Crystal	Space group	Functional	ΘD (elastic) [K]
Ti2Rh2AsP	P-4m2, #115	HSE06	411.3
ordered CdSe0.25S0.75	Amm2, #38	MACE-MPA-0 (machine-learned potential)	180.4
scandium cobalt silicide Sc2Co2Si	Immm, #71	PBEsol	394.5
La2Rh2Zn intermetallic	C2/c, #15	PBEsol	212.5
HfW3Pd4Si4	Pm	SevenNet-0 (machine-learned potential)	231.6
Ba3In4Ge2	C2/m	PBEsol	184.8
Sn2PbP2Se6	P-3, #147	PBEsol	151.2
LaZnAl intermetallic	C2/m, #12	HSE06	321.7
lead germanide PbGe4	Imm2, #44	PET-OMAD-S (machine-learned potential)	230.3
Sr6IrRhC6P4N2	Pm, #6	r²SCAN	248.3
calcium yttrium oxide CaYO4	Cm, #8	PBEsol	391.0
strontium copper oxide SrCuO2	Cmmm, #65	PBEsol	489.8
V6CrOs5 intermetallic	Immm, #71	PET-OMat-S (machine-learned potential)	419.0
Sr2Al3	Cmcm	PET-OMAD-S (machine-learned potential)	282.3
Na4Ag2I5Cl	C2/m, #12	MACE-MPA-0 (machine-learned potential)	120.9
Co2NbGe2	I4/mmm	HSE06	440.8